Calculated properties

PBEsol+DMFT predicts that neutral interstitial H (H_i) in dolomite-type MnB2SnO6 (40-atom cell) has a largest lasting moment of a d shell in the paramagnet of 4.863 μB and a largest instantaneous moment of a d shell of 4.876 μB. PBEsol+DMFT predicts that GdRuSi [P4/nmm] has a largest lasting moment of a d shell in the paramagnet of 0.059 μB, a largest instantaneous moment of a d shell of 1.434 μB and a mass enhancement of the quasiparticles of 1.045. PBEsol+DMFT predicts that a Pt-for-Ni substitution (Pt_Ni) in NiIn2Te4 [I-4] (1 in 5) has a largest lasting moment of a d shell in the paramagnet of 0.555 μB and a largest instantaneous moment of a d shell of 1.043 μB. PBEsol+DMFT predicts that ScMnNi4 [F-43m] has a largest lasting moment of a d shell in the paramagnet of 3.783 μB and a largest instantaneous moment of a d shell of 3.889 μB. PBEsol+DMFT gives a Ca-for-Sr substitution (Ca_Sr) (site 1 of 2) in Sr3Zr2RuO9 [P4/mmm] (1 in 6) a largest lasting moment of a d shell in the paramagnet of 1.515 μB and a largest instantaneous moment of a d shell of 1.966 μB. PBEsol+DMFT predicts that the (110) surface of LaTa2Fe3 [P4/mmm] (6.4 Å film) has a largest lasting moment of a d shell in the paramagnet of 1.179 μB, a largest instantaneous moment of a d shell of 2.058 μB and a mass enhancement of the quasiparticles of 2.003. PBEsol+DMFT predicts that the (100) surface of AgNiO2 [C2/m] (10.4 Å film) has a largest lasting moment of a d shell in the paramagnet of 1.159 μB and a largest instantaneous moment of a d shell of 1.464 μB. PBEsol+DMFT gives MoOCl3 [P21/c] a largest lasting moment of a d shell in the paramagnet of 0.911 μB and a largest instantaneous moment of a d shell of 1.732 μB. PBEsol+DMFT gives WMnNi2 [I4/mmm] a largest lasting moment of a d shell in the paramagnet of 1.285 μB, a largest instantaneous moment of a d shell of 2.280 μB and a mass enhancement of the quasiparticles of 2.227. PBEsol+DMFT predicts that a film with its surfaces parallel to the (100) planes of MgNi2Si2 (about 11 Å thick (on the ordered crystal's own axes)) has a largest lasting moment of a d shell in the paramagnet of 0.042 μB, a largest instantaneous moment of a d shell of 0.954 μB and a mass enhancement of the quasiparticles of 1.125. PBEsol+DMFT predicts that a Ta-for-Sc substitution (Ta_Sc) in ScZrCoZn [F-43m] (1 in 8) has a largest lasting moment of a d shell in the paramagnet of 0.660 μB and a largest instantaneous moment of a d shell of 1.574 μB. PBEsol+DMFT gives the neutral Hf self-interstitial (Hf_i) in Hf3CrAl3Ge2 [P31m] (27-atom cell) a largest lasting moment of a d shell in the paramagnet of 0.742 μB and a largest instantaneous moment of a d shell of 2.076 μB. PBEsol+DMFT gives Ti4VIr3 [I4/mmm] a largest lasting moment of a d shell in the paramagnet of 0.334 μB, a largest instantaneous moment of a d shell of 1.865 μB and a mass enhancement of the quasiparticles of 1.192. PBEsol+DMFT predicts that a film with its surfaces parallel to the (11-20) planes of RuCu (about 8 Å thick) has a largest lasting moment of a d shell in the paramagnet of 0.544 μB, a largest instantaneous moment of a d shell of 1.660 μB and a mass enhancement of the quasiparticles of 1.412. PBEsol+DMFT gives a Cl-for-Se substitution (Cl_Se) (site 4 of 5) in Mo4ReS5Se5 [P1] (1 in 10) a largest lasting moment of a d shell in the paramagnet of 0.421 μB and a largest instantaneous moment of a d shell of 1.786 μB. PBEsol+DMFT predicts that Pb substituting for Mo in MoFe4Pt [F-43m] (1 in 4) has a largest lasting moment of a d shell in the paramagnet of 1.713 μB and a largest instantaneous moment of a d shell of 2.331 μB. PBEsol+DMFT predicts that mu-phase Ta7Fe6 has a largest lasting moment of a d shell in the paramagnet of 0.643 μB, a largest instantaneous moment of a d shell of 1.883 μB and a mass enhancement of the quasiparticles of 1.596. PBEsol+DMFT predicts that Ta substituting for Fe (next to 8 Fe) in Fe3Al [Fm-3m] (1 in 24) has a largest lasting moment of a d shell in the paramagnet of 2.321 μB and a largest instantaneous moment of a d shell of 2.615 μB. PBEsol+DMFT predicts that a Cr-for-Cu substitution (Cr_Cu) in chalcostibite copper antimony disulphide (1 in 8) has a largest lasting moment of a d shell in the paramagnet of 4.588 μB and a largest instantaneous moment of a d shell of 4.636 μB. PBEsol+DMFT gives Ni4Au [C2/m] a largest lasting moment of a d shell in the paramagnet of 0.378 μB, a largest instantaneous moment of a d shell of 1.039 μB and a mass enhancement of the quasiparticles of 2.551. PBEsol+DMFT gives the (11-20) surface of MoGeO2 [R-3m] (5.6 Å film) a largest lasting moment of a d shell in the paramagnet of 0.065 μB, a largest instantaneous moment of a d shell of 1.600 μB and a mass enhancement of the quasiparticles of 1.059. PBEsol+DMFT gives AuCoF6 [P-1] a largest lasting moment of a d shell in the paramagnet of 3.777 μB and a largest instantaneous moment of a d shell of 3.805 μB. PBEsol+DMFT gives Li substituting for Ga (3-fold site) in FeGa3 [P42/mnm] (1 in 24) a largest lasting moment of a d shell in the paramagnet of 0.599 μB and a largest instantaneous moment of a d shell of 1.760 μB. PBEsol+DMFT gives a neutral Sb vacancy (V_Sb) in Ti2FeCoSb2 [I-42d] (24-atom cell) a largest lasting moment of a d shell in the paramagnet of 1.308 μB and a largest instantaneous moment of a d shell of 2.096 μB.